Calculations on an O atom (of a hydroxyl; neighbours Zn at 1.97 Å (which has 5 O), Zn at 2.16 Å (4 O), In at 2.22 Å (6 O); H at 0.984 Å; 0.98 Å from the defect) at interstitial H (charge +1; as a hydroxyl; nearest metals Zn at 2.4 Å, In at 2.5 Å, Zn at 2.5 Å, Ga at 2.6 Å and Zn at 2.7 Å) in amorphous 3:2:1 indium-gallium-zinc oxide (broadening of 1 eV, energy axis shifted so the ZnO peak matches experiment) with LAK with a full core hole on r2SCAN geometries (remark: not checked against measurements; a learned potential made the glass) yield a height of the only peak in the O K-edge absorption cross-section of 1.57 Mb.